Ba2Sr2Sn15 [R-3m] was studied in r2SCAN meta-GGA, where its imaginary part of the dielectric constant due to interband transitions at 3 eV equals 13 and its imaginary part of the dielectric constant due to interband transitions at 5 eV equals 3.7.